| compound | symmetry | case | functional | C-C bond distance at the defect site [Å] |
|---|---|---|---|---|
| 4H-SiC | P63mc | Al on Si's site next to interstitial C, 4H polytype, charge -1, Cs symmetry | RPBE at r²SCAN's lattice | 1.358 |